Simulation summary

Calculations on Si4 Ti1 W1 (F222) with BEEF-vdW yield a computed E_g of 0.0 eV. Calculations on Mo1 O6 Sc2 (I-42m) with HSE06 yield a computed E_g of 4.7 eV. Calculations on As2 Ga5 In1 P4 (P3m1) (with the lattice vectors of InAl5P4As2) with evGW0@r2SCAN yield a computed E_g of 1.4 eV. Calculations on B1 Cu1 Hg2 S4 (I-4) with HSE06 yield a computed E_g of 1.3 eV. Calculations on Au4Al3 (I4/mmm) with HSE06 yield a computed E_g of 0.0 eV. With mBJ, we obtain for Ga2 In1 P3 (Imm2) a computed E_g of 2.2 eV. Calculations on Mg1 Sc1 Se2 (P4/mmm) with HISS yield a computed E_g of 0.0 eV. Calculations on LiKHgTe (F-43m) with PBEsol yield a computed E_g of 1.1 eV. Calculations on Hf1 O8 Si2 Zr1 (I-4) (biaxial ε_∥ = +2.4%, (001) plane) with HSEsol yield a computed E_g of 5.8 eV. With AK13, we obtain for Ge9 Si7 (P3m1) (+1.6% strain applied along the [0001] axis) a computed E_g of 1.0 eV. Calculations on LuO2 (C2/m) with mBJ yield a computed E_g of 5.7 eV. With optB88-vdW, we obtain for Ru2 Ta1 Zr1 (Fm-3m) a computed E_g of 0.0 eV. With PBE0, we obtain for Al6 B1 Ga1 N8 (F-43m) (3 GPa) a computed E_g of 5.2 eV. With LDA, we obtain for Al1 Ga1 Te2 (Cm) a computed E_g of 1.2 eV. With DD-RSH-CAM+SOC, we obtain for Ag1 Au1 Bi2 O4 (C2/m) a computed E_g of 2.5 eV. Calculations on Sc2S3 (C2/m) (-2.25% uniaxial strain along [010]) with r2SCAN yield a computed E_g of 1.4 eV. In experiments on unstrained Sc2S3 (Fddd), the band gap is 2.8 eV. With rev-vdW-DF2, we obtain for Rb1 Rh1 S2 (R3m) a computed E_g of 1.0 eV. Calculations on Ba3 Ga2 O6 (I4/mmm) with GW (G0W0 from r2SCAN) yield a computed E_g of 2.4 eV. Calculations on Hf1 Pt1 Ru1 Sb2 Ti1 (Cc) (+1.6% strain applied along the [010] axis) with DSH+SOC yield a computed E_g of 1.3 eV. Calculations on Cd1 Se3 Te1 Zn3 (Cm) (+3% strain applied along the [001] axis) with r2SCAN yield a computed E_g of 0.7 eV. With HSE12s, we obtain for Ru5 Ta1 (Cmmm) a computed E_g of 0.0 eV. With HSE06, we obtain for Cl4 Ge1 Na2 (Cmmm) a computed E_g of 4.0 eV. With HSE06, we obtain for NaLiTa2S4 (P-3m1) (-1.5% biaxial strain in the (0001) plane, other dimensions held) a computed E_g of 1.1 eV. Calculations on zinc-blende HgSe (F-43m) (-1% uniaxial strain along [111]) with LDA yield a computed E_g of 0.0 eV. In experiments on unstrained HgSe (F-43m), the band gap is 0.0 eV (zero-gap material).